compound  symmetry  system  theory  lowest q = 0 optical phonon frequency ν_opt (minus sign if imaginary) [cm^-1]
Hf2Ti2O  No. 164  -  r2SCAN meta-GGA  75.48
AlB2-type TiB2  -  -  CHGNet 0.3.0 (machine-learned potential)  215.9
ordered GaTe0.75Se0.25  No. 6  -  r²SCAN+D3(BJ)  49.85
Ba2AuIn3  Cm  +1.5% biaxial strain in the (001) plane  r2SCAN meta-GGA  27.90